Computed values

Crystal, Case, Functional, Remark, Quadrupole coupling C_Q of ¹⁷O [MHz]
a-InGaZnO4 model prepared by cooling at 3 K/ps, "O atom (bonded to 1 In, 1 Ga and 2 Zn at 1.96 to 2.21 Å), defect-free, quenched sample 7", HSE06 on r2SCAN geometries, such values missed their lab check; a learned potential made the glass, -2.32